According to r²SCAN+rVV10, the 180° domain wall parallel to (11-20) in Zn₀.₅₀₀Mg₀.₅₀₀O (wurtzite, P6_3mc) (the armchair inversion boundary, one random arrangement of 240 sites) has an average zinc bond length within a domain of 1.974 angstrom, an average magnesium bond length within a domain of 1.962 angstrom, a mean bond length of Zn at the wall of 1.974 angstrom and a mean bond length of Mg at the wall of 1.960 angstrom.

According to r²SCAN+rVV10, the 180° domain wall parallel to (10-10) in ZnS (wurtzite, P6_3mc) (the zigzag inversion boundary IDB*) has an average zinc bond length within a domain of 2.326 angstrom, a mean bond length of Zn at the wall of 2.323 angstrom and a mean Zn bond length at the transition state for domain-wall motion of 2.306 angstrom.